According to DFT-HSE06, the (100) surface of Zr4CoNi (space group #97) (t_film = 12.7 Å) has a density of states within about 0.2 eV of the Fermi level of 0.879 states/eV per atom. At the DFT-r2SCAN level, the (110) surface of LuAg4 (space group #87) (t_film = 9.4 Å) shows a density of states within about 0.2 eV of the Fermi level of 0.388 states/eV per atom. At the DFT-PBEsol level, the (100) surface of AgCu6 (space group #71) (t_film = 6.6 Å) (remark: doubtful) shows a density of states within about 0.2 eV of the Fermi level of 0.289 states/eV per atom. According to DFT-PBEsol, a (110) thin film of SrTl (roughly 8 Å in thickness, outermost Sr sites occupied by Li) has a density of states within about 0.2 eV of the Fermi level of 0.741 states/eV per atom. At the r2SCAN+D3(BJ) level, the (111) surface of L12 ZrPt3 (t_film = 9.2 Å) (remark: doubtful) shows a density of states within about 0.2 eV of the Fermi level of 0.462 states/eV per atom. At the DFT-r2SCAN level, the (11-20) surface of Sc4GaAlN2 (space group #187) (t_film = 4.8 Å) shows a density of states within about 0.2 eV of the Fermi level of 0.638 states/eV per atom. At the DFT-HSE06 level, the (100) surface of V3PtN (space group #12) (t_film = 13.2 Å) shows a density of states within about 0.2 eV of the Fermi level of 0.539 states/eV per atom. At the DFT-PBEsol level, the (010) surface of Fe3Si4 (space group #12) (t_film = 7.2 Å) shows a density of states within about 0.2 eV of the Fermi level of 0.869 states/eV per atom, a spin polarisation near the Fermi level of -19.19 % and a largest spin moment on one atom of 1.721 μB. At the HISS level, a (0001) film of V2Ru (about 13 Å thick ({111} on the underlying cubic axes)) shows a density of states within about 0.2 eV of the Fermi level of 0.503 states/eV per atom. According to BEEF-vdW, YSc2Al (space group P4mm) has a density of states within about 0.2 eV of the Fermi level of 1.230 states/eV per atom and a mean Fermi velocity of 1.963 10⁵ m/s. At the DFT-PBEsol level, a (110) thin film of Sc3AuAl2 (roughly 10 Å in thickness, outermost Al sites occupied by Ga) shows a density of states within about 0.2 eV of the Fermi level of 0.934 states/eV per atom. At the DFT-HSE06 level, the (100) surface of Y2Cu2O5 (space group #12) (t_film = 5.7 Å) shows a density of states within about 0.2 eV of the Fermi level of 0.211 states/eV per atom. At the HISS level, the (110) surface of Ta4W4Mo3 (space group #12) (t_film = 8.9 Å) shows a density of states within about 0.2 eV of the Fermi level of 0.608 states/eV per atom. According to DFT-r2SCAN, the (10-10) surface of Ta2NbP3 (space group #155) (t_film = 6.6 Å) (remark: doubtful: the average over energy may be far from the value at the Fermi level itself, and can even change the other way) has a density of states within about 0.2 eV of the Fermi level of 0.336 states/eV per atom. According to DFT-HSE06, Np2Pd2In (space group #127) (remark: not the ground state) has a density of states within about 0.2 eV of the Fermi level of 0.497 states/eV per atom, a spin polarisation near the Fermi level of 8.27 % and a largest spin moment on one atom of 3.646 μB. At the DFT-r2SCAN level, the (11-20) surface of Pt2Pd7 (space group P-31m) (4.8 Å film) shows a density of states within about 0.2 eV of the Fermi level of 1.669 states/eV per atom. According to DFT (LDA), the (010) surface of Co3PdNi (space group #63) (t_film = 11.2 Å) has a density of states within about 0.2 eV of the Fermi level of 0.961 states/eV per atom, a spin polarisation near the Fermi level of -63.08 % and a largest spin moment on one atom of 1.721 μB. According to AM05, the (100) surface of BaAu4As2 (space group #12) (t_film = 12.0 Å) has a density of states within about 0.2 eV of the Fermi level of 0.193 states/eV per atom. At the DFT-r2SCAN level, the (110) surface of Ca2Ag (space group #62) (t_film = 3.5 Å) (remark: doubtful) shows a density of states within about 0.2 eV of the Fermi level of 0.762 states/eV per atom. According to HISS+SOC, the (11-20) surface of Ni2Ga2Al (space group P-3m1) (6.0 Å film) has a density of states within about 0.2 eV of the Fermi level of 0.328 states/eV per atom. At the TASK level, a 2D sheet of cobalt(II) telluride (CoTe) (space group #129) (3-layer stack) shows a density of states within about 0.2 eV of the Fermi level of 0.947 states/eV per atom. At the r2SCAN+rVV10 level, the (001) surface of Ru5Rh (space group #12) (t_film = 8.5 Å) shows a density of states within about 0.2 eV of the Fermi level of 1.173 states/eV per atom. According to DFT-r2SCAN, a (110) thin film of RuPt3 (~10 Å thick ({100} of the parent cubic lattice), outermost Pt replaced by Ni) (remark: doubtful) has a density of states within about 0.2 eV of the Fermi level of 1.084 states/eV per atom, a spin polarisation near the Fermi level of -16.70 % and a largest spin moment on one atom of 1.993 μB. At the DFT-PBEsol level, a (110) thin film of Pd2AgSb (ca. 9 Å thick, in the ordered crystal's own setting, outermost Ag sites occupied by Au) shows a density of states within about 0.2 eV of the Fermi level of 0.518 states/eV per atom. At the r2SCAN+SOC level, the (311) surface of platinum digermanide (PtGe2) (space group #225) (t_film = 9.0 Å) shows a density of states within about 0.2 eV of the Fermi level of 0.367 states/eV per atom. According to DFT-r2SCAN, the (110) surface of Y2CuGa (space group P4/mmm) (4.9 Å film) has a density of states within about 0.2 eV of the Fermi level of 1.138 states/eV per atom. According to DFT-HSE06, the (001) surface of SrPtIn (space group #198) (t_film = 7.0 Å) has a density of states within about 0.2 eV of the Fermi level of 0.356 states/eV per atom. According to N12, the (100) surface of La2Zn2In (space group #127) (t_film = 7.2 Å) has a density of states within about 0.2 eV of the Fermi level of 1.182 states/eV per atom. According to DFT-HSE06, the (110) surface of AgCu2 (space group #139) (t_film = 9.6 Å) has a density of states within about 0.2 eV of the Fermi level of 0.190 states/eV per atom. At the HSE12s level, the (101) surface of Sc2RuZn2 (space group #139) (t_film = 12.6 Å) (remark: doubtful) shows a density of states within about 0.2 eV of the Fermi level of 0.332 states/eV per atom. According to r2SCAN+rVV10, the (110) surface of SrMgLaIn (space group F-43m) (14.0 Å film) has a density of states within about 0.2 eV of the Fermi level of 0.599 states/eV per atom. At the DFT-PBEsol level, the (110) surface of Y3PdAg2 (space group #123) (t_film = 10.0 Å) shows a density of states within about 0.2 eV of the Fermi level of 0.827 states/eV per atom.